DFT (PBE) gives the (010) surface of C54 TiSi2 (Fddd) (6.1 Å film) (remark: doubtful: it includes the strain energy of another functional's geometry) a surface energy of 1.88 J/m².
PBE0@PBE predicts that Si2N2O(0 1 0) (Cmc2_1) (8.3 Å film) has a calculated band gap of 5.23 eV.
DFT (PBE) gives Si2CGe(11-20) (R3m) (8.4 Å film) (remark: doubtful) a density of states within about 0.2 eV of the Fermi level of 0.293 states/eV per atom.
SevenNet-l3i5 (machine-learned potential) predicts that Cu2Pt(11-20) (P-3m1) (6.7 Å film) has a surface energy of 1.85 J/m².
PBE+D3(BJ) gives the Cr_Mo defect (site 1 of 3) in ordered W0.25Mo0.75S0.5Se1.5 (Cm) (1 in 6) (remark: doubtful) a lattice constant a of 25.79 Å, a lattice constant b of 3.233 Å, a lattice constant c of 5.598 Å, a mean distance from the doped site to its 6 nearest neighbours of 2.409 Å and a change in volume per atom of -0.924 %.
PET-OMAD-S (machine-learned potential) predicts that a neutral Ge vacancy in ZrGeSb (P4/nmm) (24-atom cell, from the pure elements) has a formation energy of 2.29 eV.
DFT (PBEsol) predicts that TiZr2N3 (P-3m1) has a density of states within about 0.4 eV of the Fermi level of 0.357 states/eV per atom.
r2SCAN meta-GGA predicts that In3Al2P2As3 (Cm) has an electron effective mass of 0.09 electron masses.
DFT (PBEsol) predicts that the Ge_Al defect (site 3 of 3) in ordered MgGa0.5Al1.5O4 (P1) (1 in 6) (remark: doubtful: it relaxed to a cell whose proportions differ from the given one's by over 8%) has a calculated widest gap near the Fermi level of 1.689 eV and a calculated gap between filled and empty levels of 0.000 eV.
DFT (PBEsol) gives the Cl_N defect in rock-salt TiN (1 in 16) (remark: doubtful: it includes the strain energy of another functional's geometry) a substitution energy of 4.02 eV.
DFT (PBE) predicts that the Se_Te defect in a sheet of GaTe (1 in 18) has a lattice constant a of 4.113 Å, a height between the outermost atoms of 5.113 Å, a mean distance from the doped site to its 3 nearest neighbours of 2.538 Å and a change in area per atom of -0.820 %.
DFT (PBEsol) predicts that Zn substituting for In in InAl3O6 (R3) (1 in 4) has a net spin moment of the cell of 0.999 μB and a largest spin moment on one atom of 0.079 μB.
optB88-vdW predicts that Be4AgLi3P4 (I4mm) (remark: doubtful: it includes the strain energy of another functional's geometry) has a formation energy of -0.51 eV per atom.
r2SCAN+D3(BJ) gives ZrHf2STe4Se (Cm) a formation energy of -1.23 eV per atom.
DFT-LDA predicts that VHfN2(11-20) (P-6m2) (8.9 Å film) has a work function of 2.76 eV.
MACE-MPA-0 (machine-learned potential) predicts that the neutral Va_Sr defect in Mg2Sr (P6_3/mmc) (36-atom cell, Mg-rich) has a formation energy of 1.15 eV.